DFT results

We ran HSE06 on a (100) slab of CaGeNi (space group P4/nmm) (thickness t = 6.2 Å) and found that its mean density of states in a window of roughly ±0.2 eV centred on EF is 0.377 states/eV per atom.

When AlB2-type ScZn2 is calculated with HSE06, the mean density of states in a window of roughly ±0.2 eV centred on EF is 0.443 states/eV per atom and the ⟨vF⟩ is 6.714 10⁵ m/s.

We ran optB88-vdW on a (001) slab of NbSi (space group P2_13) (thickness t = 10.0 Å) and found that its mean density of states in a window of roughly ±0.2 eV centred on EF is 0.603 states/eV per atom.

We ran r2SCAN+SOC on the (101) surface of NbAu4 (space group I4/mmm) (8.6 Å film) and found that its mean density of states in a window of roughly ±0.2 eV centred on EF is 0.506 states/eV per atom.

When a (10-10) slab of La2Sc (space group R32) (thickness t = 3.6 Å) is calculated with r2SCAN+SOC, the mean density of states in a window of roughly ±0.2 eV centred on EF is 2.228 states/eV per atom.

We ran r2SCAN on the (110) surface of ZrTaIr2 (space group P4/mmm) (6.3 Å film) and found that its mean density of states in a window of roughly ±0.2 eV centred on EF is 0.864 states/eV per atom.

We ran HSE12s on a (100) slab of CaIrRuSi2 (space group I-4m2) (thickness t = 6.2 Å) and found that its mean density of states in a window of roughly ±0.2 eV centred on EF is 0.399 states/eV per atom.

When Ga2Mn5Zn (space group I4/mmm) is calculated with r2SCAN+SOC, the mean density of states in a window of roughly ±0.2 eV centred on EF is 0.742 states/eV per atom, the maximum atom-resolved spin moment is 3.217 Bohr magnetons and the max. abs. orbital moment on a single atom is 0.002 Bohr magnetons.

We ran MS1 on the (110) surface of Ge2SnTe4 (space group C2/m) (3.9 Å film) (remark: doubtful) and found that its mean density of states in a window of roughly ±0.2 eV centred on EF is 0.490 states/eV per atom.

We ran rev-vdW-DF2 on D1a MoNi4 and found that its mean density of states in a window of roughly ±0.2 eV centred on EF is 1.031 states/eV per atom.

We ran WC on a (11-20) slab of AlCo3 (space group P-6m2) (thickness t = 7.7 Å) and found that its mean density of states in a window of roughly ±0.2 eV centred on EF is 0.955 states/eV per atom, its near-EF spin polarization is -56.57 % and its maximum atom-resolved spin moment is 1.843 Bohr magnetons.

When a (110) slab of Heusler AlMnRh2 (thickness t = 4.2 Å) is calculated with r2SCAN, the mean density of states in a window of roughly ±0.2 eV centred on EF is 0.680 states/eV per atom and the maximum atom-resolved spin moment is 4.155 Bohr magnetons.

When CoNiZr2 (space group P2_1/m) is calculated with rVV10, the mean density of states in a window of roughly ±0.2 eV centred on EF is 0.846 states/eV per atom.

When a (100) slab of IrMg2Si2 (space group P4/mbm) (thickness t = 12.4 Å) is calculated with r2SCAN+SOC, the mean density of states in a window of roughly ±0.2 eV centred on EF is 0.396 states/eV per atom.

We ran r2SCAN on a (001) slab of Mg2Si (space group Pnma) (thickness t = 16.0 Å) and found that its mean density of states in a window of roughly ±0.2 eV centred on EF is 0.140 states/eV per atom.

We ran PBEsol on LaZrPd2 (space group P4/mmm) and found that its mean density of states in a window of roughly ±0.2 eV centred on EF is 0.976 states/eV per atom and its ⟨vF⟩ is 3.796 10⁵ m/s.